DFT results

According to hybrid DFT (HSE06), In-site Al in indium antimonide-I (1 in 16) has a calculated widest DOS gap near the Fermi level EF of 0.488 eV and a calculated E_LUMO − E_HOMO of 0.488 eV. When undoped InSb (zincblende, F-43m) is measured, the band gap is 0.17 eV (300 K).

According to hybrid DFT (HSE06), Al-site Sn in GaAl2P2Sb in I-4m2, no. 119 (1 in 10) has a calculated widest DOS gap near the Fermi level EF of 1.203 eV and a calculated E_LUMO − E_HOMO of 0.000 eV.

At the HISS level, MgCd5Se2Te4 in P3m1, no. 156 shows a calculated widest DOS gap near the Fermi level EF of 1.633 eV and a calculated E_LUMO − E_HOMO of 1.633 eV.

According to r2SCANh, ilmenite cadmium metastannate has a calculated widest DOS gap near the Fermi level EF of 2.566 eV and a calculated E_LUMO − E_HOMO of 2.566 eV. As measured, it has a band gap of 3.07 eV (ilmenite).

At the hybrid DFT (HSE06) level, Mg2SiTe4 in I-42m shows a calculated widest DOS gap near the Fermi level EF of 2.389 eV and a calculated E_LUMO − E_HOMO of 2.389 eV.

At the rVV10 level, a neutral Sb-on-Bi antisite defect (site 3 of 3) in Sc2Bi3SbTe9 in P1, no. 1 (30-atom cell) shows a calculated widest DOS gap near the Fermi level EF of 0.714 eV and a calculated E_LUMO − E_HOMO of 0.714 eV.

According to HISS, KCrS2O8 in P-3 has a calculated widest DOS gap near the Fermi level EF of 6.321 eV, a calculated E_LUMO − E_HOMO of 6.321 eV and a maximum spin magnetic moment on a single atom of 2.614 Bohr magnetons.

According to hybrid DFT (HSE06), a neutral Cu interstitial in ScCuSnS3 in P21/m (36-atom cell) (remark: doubtful: the cells may differ in a second way, such as a distortion that only some of them made, so their differences needn't come from the stated change) has a calculated widest DOS gap near the Fermi level EF of 1.651 eV and a calculated E_LUMO − E_HOMO of 0.000 eV.

At the optB88-vdW level, Cu-site Mn in Na5CuO2S in P4/mmm, no. 123 (1 in 4) shows a calculated widest DOS gap near the Fermi level EF of 1.095 eV and a calculated E_LUMO − E_HOMO of 1.095 eV.

At the AM05 level, La2Zr2GeO9 in C2/m, no. 12 shows a calculated widest DOS gap near the Fermi level EF of 3.769 eV and a calculated E_LUMO − E_HOMO of 3.769 eV.

At the hybrid DFT (HSE06) level, Na substituting for K in KTaO3 in Pm-3m (1 in 8) shows a calculated widest DOS gap near the Fermi level EF of 3.587 eV and a calculated E_LUMO − E_HOMO of 3.587 eV. When undoped KTaO3 (cubic perovskite, Pm-3m) is measured, the band gap is 3.62 eV (286 K, second of two analyses of same data, Faraday effect).

At the DFT (PBEsol) level, Mg-site Au in MgAl2GeO6 in C2/c, no. 15 (1 in 4) shows a calculated widest DOS gap near the Fermi level EF of 1.916 eV and a calculated E_LUMO − E_HOMO of 0.339 eV.

According to SCAN, Ge-site Mg (4-fold site) in Al6Ge5 in R-3c, no. 167 (1 in 20) has a calculated widest DOS gap near the Fermi level EF of 0.221 eV and a calculated E_LUMO − E_HOMO of 0.000 eV.

At the hybrid DFT (HSE06) level, a neutral Te vacancy (site 5 of 5) in ordered ZnSe0.375Te0.625 in Cm, no. 8 (32-atom cell) shows a calculated widest DOS gap near the Fermi level EF of 1.128 eV and a calculated E_LUMO − E_HOMO of 1.128 eV.

According to hybrid DFT (HSE06), Nb-site Mo in ZrNb3O6 in R-3, no. 148 (1 in 12) has a calculated widest DOS gap near the Fermi level EF of 1.574 eV, a calculated E_LUMO − E_HOMO of 1.574 eV, a total magnetic moment per cell of 1 Bohr magnetons and a maximum spin magnetic moment on a single atom of 0.710 Bohr magnetons.

At the mBEEF level, Cu-site Au in wurtzite-stannite copper zinc silicon sulfide (12.5% Au) shows a calculated widest DOS gap near the Fermi level EF of 1.888 eV and a calculated E_LUMO − E_HOMO of 1.888 eV. Experimentally, undoped Cu2ZnSiS4 (orthorhombic, wurtzite-derived, Pmn21) has a band gap of 3.04 eV.

According to hybrid DFT (HSE06), C-site B (site 1 of 4) in Si8C7Ge in Amm2, no. 38 (1 in 14) has a calculated widest DOS gap near the Fermi level EF of 0.223 eV and a calculated E_LUMO − E_HOMO of 0.000 eV.

According to DFT (r2SCAN), a neutral Ag vacancy (site 1 of 2) in NaAg2SbBr6 in R3, no. 146 (30-atom cell) has a calculated widest DOS gap near the Fermi level EF of 2.476 eV and a calculated E_LUMO − E_HOMO of 0.000 eV.

According to hybrid DFT (HSE06), a neutral In interstitial in ordered In0.125Ga0.375Al0.5N in P1, no. 1 (32-atom cell) (remark: doubtful: a hybrid seldom loses a moment, so this one has probably kept a false state from its start) has a calculated widest DOS gap near the Fermi level EF of 1.420 eV, a calculated E_LUMO − E_HOMO of 0.000 eV, a total magnetic moment per cell of 0.000 Bohr magnetons and a maximum spin magnetic moment on a single atom of 0.000 Bohr magnetons.

At the hybrid DFT (HSE06) level, K-site Sr in β-KP2SbSe6 (1 in 4) shows a calculated widest DOS gap near the Fermi level EF of 1.296 eV, a calculated E_LUMO − E_HOMO of 0.904 eV, a total magnetic moment per cell of 1 Bohr magnetons and a maximum spin magnetic moment on a single atom of 0.337 Bohr magnetons.

At the hybrid DFT (HSE06) level, a neutral Ga-on-In antisite (next to 2 As and 2 P) in In3Ga2PAs4 in Cm (30-atom cell) shows a calculated widest DOS gap near the Fermi level EF of 0.773 eV and a calculated E_LUMO − E_HOMO of 0.773 eV.

According to r2SCAN+D3(BJ), AsSeCl in C2/m, no. 12 has a calculated widest DOS gap near the Fermi level EF of 1.166 eV and a calculated E_LUMO − E_HOMO of 1.166 eV.

According to hybrid DFT (HSE06), Nb substituting for V (site 3 of 3) in Ba2V3O9 in P21 (1 in 6) has a calculated widest DOS gap near the Fermi level EF of 2.474 eV, a calculated E_LUMO − E_HOMO of 2.474 eV, a total magnetic moment per cell of 2 Bohr magnetons and a maximum spin magnetic moment on a single atom of 1.601 Bohr magnetons.

According to hybrid DFT (HSE06), Sr-site K in cesium strontium fluoride in Pm-3m, no. 221 (1 in 8) has a calculated widest DOS gap near the Fermi level EF of 6.065 eV, a total magnetic moment per cell of 1 Bohr magnetons and a maximum spin magnetic moment on a single atom of 0.162 Bohr magnetons.